{"formula": "Al1 Cu2 Ga1 S4", "sg": "I4̄", "case": "at a temperature of 600 K", "xc": "r2SCAN", "lattice thermal conductivity (a) [W/(m K)]": 3.6, "lattice thermal conductivity (b) [W/(m K)]": 3.6, "lattice thermal conductivity (c) [W/(m K)]": 3.5}
{"formula": "As3 In5 Se3", "sg": "Pmm2", "case": "at a temperature of 600 K", "xc": "r2SCAN+rVV10", "lattice thermal conductivity [W/(m K)]": 1.3, "isotopically pure lattice thermal conductivity [W/(m K)]": 1.3, "lattice thermal conductivity in 100 nm grains [W/(m K)]": 1.1, "lattice thermal diffusivity [mm²/s]": 0.94, "isochoric heat capacity [MJ/(m³ K)]": 1.41, "heat capacity weighted anharmonic linewidth percent of frequency": 3.9}